Calculated properties

Within mBEEF, Ga2Al2NP3 in R3m is found to have an electron effective mass of 0.17 m₀.

Within PBEsol, Mg4Zn2Cd2TeSSe6 in Cm is found to have an electron effective mass of 0.12 m₀.